Formula; Theory; Remark; Result
TiN (001) bonded to Y2O3 (110); r2SCAN+rVV10; this method failed a lab check: a work of adhesion's change between two substrates; "work of separation 1.17 J/m2; work of adhesion (capped at twice the metal surface energy) 1.17 J/m2; wetting angle θ 110 degrees"
MgPd (110) (Pm-3m)/HfB12 (110) (Fm-3m); r2SCAN+rVV10; -; "work of separation 2.81 J/m2; minimum distance across the interface d_min 2.13 Å; interfacial contact potential -0.94 eV"
NdPO4 (001) (P21/c)/Ag3PS4 (100) (Pmn21); r2SCAN+rVV10; -; "work of separation 0.78 J/m2; minimum distance across the interface d_min 2.39 Å; interface dipole Δ -0.40 eV"
Fdd2 Au2O3(010) on P-4m2 InGaSb2(100) [zincblende (110)]; r2SCAN+rVV10; -; "work of separation 2.22 J/m2; minimum distance across the interface d_min 1.87 Å; interface dipole Δ 1.74 eV"